a-GaZnO (Ga:Zn = 2:1), Zn atom (neighbours O at 2.03, 2.03, 2.05, 2.06 and 2.11 Å; nearest metal Ga at 2.77 Å; 2.63 Å from the defect) at interstitial H (charge +1; as a hydroxyl; nearest metals Ga at 2.4 Å, Zn at 2.5 Å, Zn at 2.6 Å, Ga at 2.7 Å and Ga at 3.0 Å) / r2SCAN (remark: such values missed their lab check; a learned potential made the glass; includes a lasting rearrangement of the glass) / ⁶⁷Zn quadrupolar coupling constant C_Q: 21.4 MHz / EFG asymmetry parameter η: 0.32
titanium monosilicide (Pnma, No. 62), atomic site-swapping disorder, order parameter η = 0.50 (η = 1 ordered, η = 0 random), parallel initial spins, ions fixed, isotropic average, Mott two-current model (channel conductivities added) / r2SCAN + Kubo-Greenwood on PBEsol geometries (remark: not checked against measurements; spin mixing could raise it; the lattice partly rebuilt itself on relaxing; a cell changed shape, which a film might not allow; this functional tends to overestimate metals' moments; relaxed without spin) / electrical resistivity in the T → 0 limit: 194 μΩ-cm
single adsorbed manganese atom on (110)-oriented tungsten strained 1.5% in biaxial tension / transition-state theory on PBEsol with r2SCAN+rVV10's prefactor (remark: not checked against measurements) / hopping rate per path in the easiest direction at 25 °C: 260000 s⁻¹ / hopping rate per path in the easiest direction at 100 °C: 6.4e+06 s⁻¹ / hopping rate per path in the easiest direction at 250 °C: 2.6e+08 s⁻¹ / hopping rate per path in the easiest direction at 400 °C: 2e+09 s⁻¹
crystalline germanium (Fd-3m) doped to 1.4×10²¹ cm⁻³ with substitutional zinc (3.12 atomic percent), neutral dopants in a periodic supercell, undoped r2SCAN lattice parameters, without SOC, CBM taken at L / HSE06 on r2SCAN geometries (remark: this method missed its lab check) / Burstein–Moss shift of the undoped host at the same hole concentration in the rigid-band approximation: 1.288 eV / plasma effective mass of holes (undoped host, rigid bands, same carrier density): 0.357 m₀ / unscreened ħω_p (undoped host, rigid bands, same hole concentration): 3.25 eV
Ge(110), each top Ge atom capped by one H, after adsorption of 4.4 HF nm⁻², 1.36 nm² surface cell / r2SCAN+rVV10 (remark: a rebuilt layer, which a real surface needn't reach; this method missed its lab check on level shifts) / E_HOMO of the slab's top half (vs. vacuum level): -5.01 eV / local LUMO energy in the slab's upper half (vacuum level as zero): -3.80 eV
aminated monoclinic HfO2(001), with 3.8 bridging NH2 and 3.8 bridging OH per nm², surface N atom (bonded to 2 H and 2 Hf, and to Hf of the adsorbate; donating an H bond to Cl; 0.1 Å above the adsorbate-free surface's top heavy atom) beside intact adsorbed HfCl4, coverage 0.95 per nm² / r2SCAN+rVV10 (remark: the surface is metastable, as it has a lower form) / nitrogen–hydrogen bond length: 1.02 angstrom / min. N-Hf bond distance: 2.33 angstrom / longest N–Hf bond: 2.39 angstrom / N–Hf(ads) bond length: 2.59 angstrom / length of the hydrogen bond donated to chlorine, measured between H and the acceptor: 2.47 angstrom
platinum (Fm-3m, No. 225), Pt-site Hf impurity at the edge dislocation (b = 1/2⟨110⟩), b = 1/2⟨110⟩, line direction ⟨112⟩, slip plane (111), defect spacing of 9.6 Å along the line / RPBE on PBEsol geometries (remark: the same calculation in r2SCAN missed its lab check in other metals) / segregation energy to the dislocation, sign chosen so that positive means attraction: 0.34 eV
alpha-bismuth selenide, calcium-on-bismuth substitution / DD-RSH-CAM + a hydrogenic model with r2SCAN's band mass (remark: spin-orbit coupling matters here, and is left out; this method missed its lab check) / trap level Et − Ev (0/-): 0.00 eV / trap depth Ec − Et (0/-): 0.75 eV
the reaction NiCl2* → NiCl* + Cl* on Ni/Si-terminated NiSi(111) precovered with 6.9 Cl per nm², 1.16 nm² cell / harmonic transition-state theory on optB88-vdW//rev-vdW-DF2 (remark: the same calculation in rev-vdW-DF2 missed its lab check on clean surfaces' barriers; the layer rearranges into a higher form than its reference, and a lower one may exist; the saddle has no imaginary mode on a rigid slab) / log10 of the forward rate coefficient in s⁻¹ at 200 °C: 6.9 / log10 of the forward rate coefficient in s⁻¹ at 300 °C: 7.9 / log10 of the forward rate coefficient in s⁻¹ at 400 °C: 8.6 / log10 of the reverse reaction rate per site in s⁻¹ at unit coverages and 300 °C: 2.6
thermal ALD of Ru on Ru(10-11) from Ru(EtCp)2, then O3, then H2, doses: 10 Pa for 2 s then 100 Pa for 10 s then 100 Pa for 10 s, with 5 s purges / a mean-field microkinetic model on r2SCAN+rVV10//rev-vdW-DF2 (worse than guessing on published processes) (remark: this model missed its lab check; the model has no sink for the precursor's carbon, so any that stays limits growth; no sign that the precursor is stable; saturation is unsure, as dense layers rebuild the surface) / maximum deposition temperature within the ALD window, scanned from 50 to 400 °C: 400 °C
pristine anatase TiO2(101), ordered monolayer of the thiol C6HF5S (R-SH → RS* + H*, R = pentafluorophenyl, H* on a surface anion), coverage 2.07 molecules nm⁻², 2 per surface cell / rev-vdW-DF2 (remark: this kind of calculation missed its lab check; such changes were mostly too negative) / ΔΦ (vacuum level shift, no band bending): 0.39 eV
zinc-blende GeSi, tantalum-on-silicon substitution / HSE06 (remark: spin-orbit coupling matters here, and is left out; less sure for a partly filled d or f shell) / trap level Et − Ev (0/-): 0.67 eV / trap depth Ec − Et (0/-): 0.42 eV
wurtzite zinc oxide, indium–silver defect pair (In_Zn–Ag_Zn), q = 0 / r2SCAN / Bader atomic charge at a single Zn site (distance to defect centre: 4.0 Å): 1.28 e / Zn Bader charge averaged over 3 atoms located 4.2 Å from the center of the defect: 1.27 e / Zn Bader charge averaged over 2 atoms located 4.6 Å from the center of the defect: 1.27 e / Bader atomic charge at a single O site (distance to defect centre: 4.6 Å): -1.28 e
(01-12) surface of InF3, reaction In(CF3COO)3* → In vacancy + In(CF3COO)3(g) at a top In atom (originally bonded to 6 F), 1.17 nm² surface cell / ωB97M-V//r2SCAN+rVV10 (remark: not checked against measurements; a state may be metastable) / desorption energy (E_des) of the etch product: 4.10 eV
HZO (Pc, No. 7), vacancy–gallium defect pair (V_O–Ga_Hf), O site, 2 Hf + 1 Zr neighbours at a mean 2.11 Å, net moment 0 μB at charge +1 and 1 μB at charge 0, metastable form at charge +1 / DD-r2SCAN (remark: one charge is never the lowest (negative U); the host also self-traps holes; such values missed their lab check) / emission linewidth at 0 K for hole capture by the 0 charge state: 0.56 eV
fluorinated bixbyite In2O3(111), with 3.4 bridging F per nm², C atom (in C5HF6O2; bonded to O and 2 C; one of 2 alike) of reacted hexafluoroacetylacetone (enol) (split into C5HF6O2 (on In) and H (on O)), coverage 0.56 per nm² / r2SCAN ΔSCF on r2SCAN+rVV10 geometries (remark: not checked against measurements; other products may be lower) / initial-state part of the C 1s shift (relative to C bonded to O and 2 C in gaseous Hhfac, a mean over 2 such atoms): 0.08 eV
c-boron nitride, magnesium–carbon defect pair (Mg_B–C_N), ground-state configuration in each charge state / HSE06 (remark: not checked against measurements) / trap level Et − Ev (+/0): 0.05 eV / pressure coefficient of the (+1/0) transition level relative to the valence band maximum: -6 meV/GPa / pressure coefficient of the (+1/0) transition level relative to the conduction band, as depth below the CBM: 9 meV/GPa
tetragonal barium titanate, lead-on-barium substitution, using elemental reference phases for the atomic chemical potentials / HSE06 (remark: the perfect host is probably unstable at 0 K; not checked against measurements) / defect formation energy at mid-gap: 4.32 eV / favored charge state for the Fermi level at the gap center: 0.00 e / charge-state 0 formation energy (EF at the VB maximum): 4.32 eV
β-Si3N4(0001) slab functionalized with 6.0 NH2 and 6.0 NH per square nanometre, onto which 5.3 HCl per square nanometre were added, one impact of a neutral 25 eV Ar atom, θ = 0°, aim point 0.1 Å from the topmost Si atom, impact parameters 1.22 Å to H at 4.1 Å above the top and 0.33 Å to H at 3.1 Å above the top, T = 0 K, depth positive below the host's topmost atom and negative above / r2SCAN molecular dynamics (remark: the total energy wasn't well conserved; one trajectory, not a mean) / E_kin of the projectile at 1.2 fs: 25.01 eV / E_kin of the projectile at 7.1 fs: 24.97 eV / E_kin of the projectile at 13 fs: 24.34 eV / E_kin of the projectile at 19 fs: 21.00 eV / E_kin of the projectile at 24 fs: 15.35 eV / E_kin of the projectile at 26.5 fs: 12.88 eV
bond-breaking step SiH(CH3)3* → Si(CH3)3* + H* on chlorine-precovered iridium (111), 7.8 Cl nm⁻², surface cell area 1.03 nm² / harmonic transition-state theory on RPBE//rev-vdW-DF2 (remark: the search may have missed a lower arrangement of the layer; may be too fast, as any rise to the separated fragments isn't counted; the reactant is unbound in this method, so this means little) / log10 of the forward rate coefficient in s⁻¹ at 200 °C: -6.8 / log10 of the forward rate coefficient in s⁻¹ at 300 °C: -3.8 / log10 of the forward rate coefficient in s⁻¹ at 400 °C: -1.7
fifth intermediate in the aqueous cleavage of the Si-O bond of Si(NH2)2(OH)-OSiH3 (a cluster model of silicon oxynitride) by H3PO4 with H3O⁺, 3 further explicit waters, etchant at 1 mol/L, its parts already together, associative path; at this point: adduct / ωB97M-V/SMD//B3LYP-D4 / Wiberg bond index of the Si–O bond to the leaving group: 0.59 / intrinsic atomic orbital partial charge on the central silicon atom: 1.80 e / leaving-oxygen IAO charge: -1.00 e
substrate-free HfO2 film 6 cation layers thick, cut parallel to the (001) plane of the monoclinic P21/c crystal, 2×1 cell, bare, 1 Be_Hf + 1 V_O per 53 Å² cell, dopants in the second cation layer / LDA on r2SCAN+rVV10 geometries (remark: not checked against measurements) / solution energy per Be from wurtzite-type (B4) BeO, precipitating monoclinic HfO2: 1.924 eV per Be / vacuum-level step change ΔΔE_vac (doped minus undoped, dopant side minus opposite side): 0.43 eV
formation of Hf(CH3O)3(HCHO) and HF from Hf(CH3O)4 and a free F atom via gas-phase abstraction / transition-state theory with Eckart tunneling on r2SCAN-D4//ωB97X-D3(BJ) (remark: not checked against measurements; in ωB97M-V at 300 °C it's limited by collisions, so only an upper bound; overstated, as the saddle lies below the reactants) / log10 of the high-pressure-limit rate constant (cm³ molecule⁻¹ s⁻¹) at 100 °C: -9.3 / log10 of the high-pressure-limit rate constant (cm³ molecule⁻¹ s⁻¹) at 200 °C: -9.2 / log10 of the high-pressure-limit rate constant (cm³ molecule⁻¹ s⁻¹) at 300 °C: -9.2 / log10 of the high-pressure-limit rate constant (cm³ molecule⁻¹ s⁻¹) at 400 °C: -9.2
gaseous RhOBr2, name: dibromooxorhodium / binary-encounter-Bethe (BEB) theory on G0W0 levels//ωB97X-D3(BJ) (remark: not checked against measurements) / maximum total electron ionization cross section σ_max: 14.8 Å² / electron energy at the ionization cross section maximum: 72 eV